formula; symmetry; system; theory; remark; result
BiCaBaBr; R-3m, No. 166; point defect Br_Bi⁰, supercell size: 32 atoms; mBEEF; -; "net spin magnetic moment per cell 2 Bohr magnetons; largest local magnetic moment (spin contribution) 0.072 Bohr magnetons"
Mg4IrPtIn2; P-6m2; (11-20) surface, 11.5 Å film; DFT-r2SCAN; -; work function Φ 4.25 eV
BiCaO₂I; Cmcm, No. 63; point defect F_O, 1/12 substitution; DFT-HSE06; -; "computed max. energy gap near EF 3.016 eV; computed energy of the lowest unoccupied state relative to the highest occupied state 0.000 eV"
BiSb; R3m; -; DFT-r2SCAN; doubtful: the gap is so narrow that the bands may be crossed or inverted; computed energy gap 0.04 eV